| Crystal | Symmetry | Case | Functional | Density of electronic states g(E) within roughly 0.4 eV on either side of the Fermi level [states/eV per atom] |
|---|---|---|---|---|
| SrZn2Al5 | Immm | Tl_Al (7-fold site), 1 out of 20 | r2SCAN+D4+SOC | 0.258 |